Calculated properties

formula	space group	system	theory	remark	result
amorphous phase of In-Ga-Zn-O with 4:2:3 cation stoichiometry	-	Ga atom (bonded to 4 O; 3.26 Å from the defect) at an O vacancy (charge 0; the missing O was bonded to 2 In and 1 Ga; nearest metals Ga at 1.6 Å, In at 1.8 Å, In at 1.9 Å, In at 3.1 Å and Ga at 3.3 Å)	r²SCAN	such values missed their lab check; a learned potential made the glass	⁷¹Ga C_Q -15.4 MHz; asymmetry parameter η of the electric field gradient tensor 0.89
elementary step *HI → *H + *I on the Al-terminated (001) surface of θ-phase CuAl2	-	-	optB88-vdW//rev-vdW-DF2	the same calculation in rev-vdW-DF2 missed its lab check	E_TS − E_IS, with the adsorbed reactant as initial state 0.07 eV; transition-state energy referenced to the vapour-phase reactant -0.29 eV
clean Ru(0001) surface	-	C atom (bonded to 3 H and Pt, and to Ru of the surface; one of 2 alike) of intact adsorbed Pt(MeCp)Me3, adsorbed at a surface density of 0.99 × 10¹⁴ per cm²	r²SCAN on r²SCAN+rVV10 geometries	partly dissociated, with a bond stretched by over 18%; at best metastable, as a reacted form is lower	ground-state partial charge on C from Bader analysis -0.20 e; atoms-in-molecules (AIM) charge on C with the core vacancy present and its charge counted -1.08 e; adsorbate Bader electron gain in the core-hole state (overstates charge transfer) 0.70; spread of the C 1s initial-state shifts across like atoms (highest minus lowest) 0.07 eV
rutile TiO2	-	(100) film clamped to the lattice of IrO2, space group Pnn2, the ideal rutile cell's axes	r²SCAN+rVV10	not checked against measurements; undoped rutile TiO2 comes out much too soft	average polar displacement of Ti along a 0.000 Å; average b-axis polar displacement of titanium atoms 0.000 Å; mean Ti polar displacement along the c axis 0.212 Å
asymmetric 27.8° grain boundary (2 -8 7)/(-10 4 1) (Σ13) in bcc Mo	-	-	r²SCAN + Landauer transport	this method missed its lab check	RA product 0.951 fΩ m²; average electron reflection coefficient, incident from the (2 -8 7) grain 52.3 %; average electron reflection coefficient, incident from the (-10 4 1) grain 53.9 %; ballistic Landauer conductance per unit area 0.5588 ×10¹⁵ S/m²
Si(110) covered with hydrogen except at the reacting site	-	band of the rock of CH3 bonded to Si (mixed with the wag of SiH2 bonded to C and Si; the higher in wavenumber of 2 such; 2 modes per cell) at the reacting site before the step SiH2CH3* → SiH* + CH4(g) (at two bonded surface atoms (Si-SiH2CH3 and Si-H)), simulation cell of 1.3 nm²	GGA-PBEsol	-	intensity-weighted mean harmonic frequency 828 cm⁻¹
indium monophosphide	-	vacancy-assisted diffusion of substitutional As on P sites, path: the lowest for long-range travel, charge +1	GGA-PBEsol	a rival form or path lies close; the same calculation in r2SCAN missed its lab check	minimum eigenvalue of ΔP_ij = P_ij(saddle) − ⟨P_ij(ground state)⟩, averaged over orientations, P being the elastic dipole tensor (positive for expansion) -2.2 eV; middle eigenvalue of ΔP = P_saddle − ⟨P_ground state⟩, with ⟨ ⟩ the average over orientations (positive for lattice expansion) 0.3 eV; largest principal value of the saddle-point elastic dipole tensor relative to the orientationally averaged ground-state dipole tensor (positive for lattice expansion) 12.6 eV
monoclinic hafnium zirconate	#7	Si_Hf–C_O, ordered phase of the alloy, minimum-energy defect configuration at each q	HSE	not checked against measurements	ΔV_rel (q = -2, E_F = E_V) 9.0 Å3; relaxation volume ΔV_rel of the -2 charge state, Fermi energy at the conduction band edge 5.5 Å3; ∂E^f/∂ε_biax, (001) plane, tensile ε > 0, q = -2, E_F = VBM -190 meV/%; strain derivative of the defect formation energy under uniaxial tension along [100], charge state -2, Fermi level at the VBM -27 meV/%
bare W(110)	-	reaction Hf(NEtMe)4 → C12H31HfN4* + H* (by C-H scission; Hf(NEtMe)4 = tetrakis(ethylmethylamido)hafnium) at a full inhibitor layer of ethanol (bound by EtOH → C2H5O* + ½ H2; 6.7 per nm²), 1.48 nm² cell	optB88-vdW//r²SCAN+rVV10	not checked against measurements; an unconfirmed saddle; the inhibitors move aside, over an unknown barrier	ΔE_TS (vs. separated reactants) 1.72 eV; activation energy from the adsorbed state 2.72 eV; TS energy on the inhibited surface relative to that on the uninhibited surface, each at its best site 4.44 eV
Ti at the coincidence boundary between Cu (111) and 3C-SiC (-1-1-1) terminated by C	-	one impurity atom per 0.72 nm², near-coincidence match of 13:9 surface cells, in-plane rotation 13.9°, misfit accommodated by straining SiC -1.4% and -1.4%	RPBE	the same calculation in r2SCAN missed its lab check; an idealized interface, with no sites tried inside the SiC; includes a transfer of charge that parted faces wouldn't have	ΔW_sep per solute atom (Rice-Wang), solute on the SiC fracture surface, negative for embrittlement -1.11 eV
one Zn atom on free-standing monolayer 1T-PtSe2 with two Se vacancies, one in each face and as close as they can be	-	-	RPBE on r²SCAN+rVV10 geometries	not checked against measurements; leaving the opening costs more	penetration barrier through the sheet from the landing site 0.66 eV
bare a-Al2O3	-	surface Al atom (bonded to 4 O, and to Cl of the adsorbate; 1.0 Å below the adsorbate-free surface's top heavy atom) beside reacted HfCl4 (split into Cl3Hf (on Al and O) and Cl (on Al)), adsorbed at a surface density of 0.90 × 10¹⁴ per cm²	PBEsol ΔSCF on r²SCAN+rVV10 geometries	its lab check passed, but had no case like this; one small patch, and a learned potential made the glass; its calibration, in a metal, may not carry over; other products may be lower	Al 2p3/2 XPS binding energy referred to the vacuum level of the surface before adsorption and calibrated to a single measured peak 80.10 eV